We ran HSE06 (partly with r2SCAN force constants) + T-matrix and Boltzmann transport on Ga-site Au in beta-gallium oxide (octahedral Ga site, neutral, 1e20 defects/cm³) (remark: the same calculation in r2SCAN missed its lab check) and found that its mean phonon-defect scattering rate from the mass change alone (1.5 THz) is 2.3 ns⁻¹, its mean phonon-defect scattering rate from the mass change alone (2 THz) is 14 ns⁻¹, its mean phonon-defect scattering rate from the mass change alone (3 THz) is 100 ns⁻¹, its mean phonon-defect scattering rate from the mass change alone (4 THz) is 55 ns⁻¹ and its mean phonon-defect scattering rate from the mass change alone (6 THz) is 28 ns⁻¹.